With r2SCAN with a full core hole, we obtain for an O atom (neighbours Zn at 1.94 Å (which has 4 O), Ga at 1.95 Å (5 O), Zn at 2.04 Å (4 O), In at 2.17 Å (5 O)) in InGaZnO4 (amorphous, low density, 5.24 g/cm³) (pristine structure from quench run 2, 1 eV line broadening, absolute energy scale set by the measured peak of ZnO) (remark: such values missed their lab check; a learned potential made the glass) an onset energy of the oxygen K-edge NEXAFS spectrum at the 0.25 Mb level of 532.30 eV, an O K-edge XAS centroid (528–548 eV) of 538.70 eV, a position of the 1st of 2 absorption peaks at the O K edge of 534.8 eV and an energy of the 2nd of 2 peaks in the O K-edge XANES of 538.2 eV.
With LAK with a full core hole on r2SCAN geometries, we obtain for an O atom (neighbours Zn at 1.95 Å (which has 4 O), Zn at 2.09 Å (4 O), Zn at 2.12 Å (5 O), In at 2.13 Å (5 O)) in amorphous indium gallium zinc oxide with an atomic ratio of In:Ga:Zn = 1:1:4 (pristine structure from quench run 1, 1 eV line broadening, absolute energy scale set by the measured peak of ZnO) (remark: such values missed their lab check; a learned potential made the glass) an onset energy of the oxygen K-edge NEXAFS spectrum at the 0.25 Mb level of 531.50 eV, an O K-edge XAS centroid (528–548 eV) of 538.17 eV, a position of the 1st of 2 absorption peaks at the O K edge of 537.0 eV and an energy of the 2nd of 2 peaks in the O K-edge XANES of 545.0 eV.